DFT results

Formula, Symmetry, Theory, Remark, Theoretical band gap [eV], lab value
Rb2TiSe3, "Cmcm, orthorhombic", r2SCAN+rVV10, -, 1.1, -
Sr3In2Ge3O12, "Ia-3d, cubic", HSE06, -, 4.5, -
SrHoInBr6, "P-31c, trigonal", r2SCAN+rVV10, 4f levels left out, 3.3, -
Rh2O3(II)-type gallium sesquioxide, -, HSE06, -, 4.3, "Ga2O3 (β, C2/m): band gap = 4.85 eV (approximate)"